{"compound": "RbInSb", "space_group": "C2/m", "method": "r²SCAN+rVV10", "absolute value of the nuclear quadrupole coupling constant of indium [MHz]": 85.4, "highest pure quadrupole resonance frequency of indium [MHz]": 13.1, "electric field gradient V_zz at Sb [×10²¹ V/m²]": -10.5, "electric field gradient asymmetry η at the antimony nucleus": 0.05, "absolute value of the nuclear quadrupole coupling constant of antimony [MHz]": 138, "highest pure quadrupole resonance frequency of antimony [MHz]": 41.2}